Calculated properties

Within RPBE at r²SCAN's lattice, a pair made of S on the O site and Ga on the Si site (S_O–Ga_Si) in alpha-quartz SiO2 (charge +2, C1 symmetry, local vibrational mode: the only one, mainly a stretch of O-S, in a phonon gap) (remark: its lab check passed, but had no case like this; may lie within the host's longitudinal optical band) is found to have a harmonic vibrational frequency of 841 cm-1.